Computed values

B3 MgO was studied in optB88-vdW+U, where its computed smallest valence-to-conduction band gap at the same k-point equals 3.706 eV. Experiment gives MgO (magnesia, Fm-3m) a band gap of 7.8 eV.

monoclinic FeReS4 (iron rhenium sulfide) (P2/m) was studied in PBEsol, where its cell volume per atom equals 14.4 Å^3/atom.

orthorhombic TiWO5 (titanium tungsten oxide) (Pmc2_1) (+2% equibiaxial strain in (001), other strain components zero) was studied in PET-OMAD-S (machine-learned potential), where its elastic strain energy equals 1.046 meV atom⁻¹ and its ⟨σ_∥⟩ (tension positive) equals 0.694 GPa.

Within PBE0, trigonal Al6PAs2Sb3 (P3m1) (+2.25% equibiaxial strain in (0001), other strain components zero) is found to have a computed electronic band gap of 1.68 eV.

Within optB88-vdW, trigonal Zr2Pt3S2Se8 (P-3m1) (+2.4% [11-20] uniaxial strain) is found to have a density of states N(E) averaged over approximately E_F ± 0.4 eV of 0.191 states/eV per atom.

Within PBEsol, cubic AgCuAuSn intermetallic (F-43m) is found to have a cell volume per atom of 17.1 Å^3/atom.

Hf3S4Se2 (Cm) (+0.5% biaxial strain in the (010) plane) was studied in PBE+D3(BJ), where its computed electronic band gap equals 0.65 eV.

Within PBE, tetragonal LaAuSi (lanthanum gold silicide) (I4_1md) (at the lattice parameters of LaNiSi) is found to have a density of states N(E) averaged over approximately E_F ± 0.2 eV of 0.678 states/eV per atom.

trigonal In4AlBN6 (P3m1) (under 8 GPa pressure) was studied in HSE06@PBE, where its computed smallest valence-to-conduction band gap at the same k-point equals 1.179 eV.

trigonal Nb3CN2 (P-3m1) was studied in MACE-MPA-0 (machine-learned potential), where its bulk modulus B equals 321 GPa.

orthorhombic Pb3ZrHf2O9 (lead zirconium hafnium oxide) (Pmm2) (at the lattice parameters of Pb3ZrTi2O9) was studied in r2SCAN, where its minimum optical phonon frequency ω_min at the Γ point (imaginary modes negative) equals 22.64 cm⁻¹, its average ε_∞ equals 5.574 and its directionally averaged long-wavelength refractive index equals 2.361.

triclinic Re2Se4Cl5 (P1) was studied in rev-vdW-DF2, where its ΔE_f equals -0.37 eV per atom.

Within PBE+D3, hexagonal LiZnSb (P6_3mc) (under 3 GPa pressure) is found to have a cell volume per atom of 19.3 Å^3/atom.

orthorhombic HfNb2TiO8 (hafnium niobium titanium oxide) (Cmm2) was studied in LDA, where its magnetic moment equals 0.00 μ_B/atom.

Within PET-MAD-S 1.6 (machine-learned potential), monoclinic OsRuAs4 (osmium ruthenium arsenide) (P2/m) (-0.75% [001] uniaxial strain) is found to have a minimum optical phonon frequency ω_min at the Γ point (imaginary modes negative) of 130.1 cm⁻¹.

Within PBEsol, tetragonal LaMnAu2 intermetallic (P4/mmm) (-1% isotropic strain within the (001) plane) is found to have a density of states N(E) averaged over approximately E_F ± 0.2 eV of 0.633 states/eV per atom, an average v_F of 4.567 10⁵ m/s, an electron spin polarization in an energy window around E_F of -17.13 %, a largest single-site spin moment (m_max) of 3.909 μ_B, an elastic strain energy of 1.243 meV atom⁻¹ and a ⟨σ_∥⟩ (tension positive) of -1.092 GPa.